DFT results

orthorhombic ScGeSe3 (space group No. 36), 2D form, 1 monolayer
functional: vdW-DF-C09
work function: 5.85 eV

hexagonal Ga3Pt2FeU3 (space group No. 174)
functional: GGA-PBEsol
remark: doubtful
energy of formation: -0.45 eV/atom